Simulation summary

Ag₃TaSe₄ (P-43m, cubic), temperature: 900, bands: hse06, carriers: electrons, doping: 19 | strained cells' stresses (r²SCAN+rVV10) | longitudinal modulus used as AMSET input 36 GPa
silver gallium telluride (I-42d, tetragonal), temperature: 600, bands: hse06, carriers: holes, doping: 19 | strained cells' stresses (r²SCAN) | longitudinal modulus used as AMSET input 70 GPa
ZnSb2 (P21/c), temperature: 600, bands: hse06, carriers: electrons, doping: 19 | strained cells' stresses (r²SCAN+rVV10) | longitudinal modulus used as AMSET input 79 GPa
Li₂HfTiRhIrGeSi (R3m, rhombohedral), temperature: 900, bands: hse06, carriers: holes, doping: 19 | strained cells' stresses (r²SCAN) | longitudinal modulus used as AMSET input 271 GPa